DFT results

At the r2SCAN ΔSCF on r2SCAN+rVV10 geometries level, a surface Hf atom (bonded to 6 O, and to Br of the adsorbate; 3.1 Å below the adsorbate-free surface's top heavy atom) beside intact adsorbed HfBr4 on amorphous HfO2 with 6.7 OH groups/nm² (coverage 0.84 per nm²) (remark: its lab check passed, but had no case like this; one small patch, and a learned potential made the glass; less sure for a transition metal in a compound) shows a Hf 4f7/2 binding energy shift relative to the substrate peak of 0.49 eV, a Hf 4f7/2 CLS in the initial-state approximation, relative to the substrate peak of 0.50 eV and a final-state relaxation term in BE(Hf 4f7/2) − BE(substrate Hf 4f7/2) of -0.01 eV.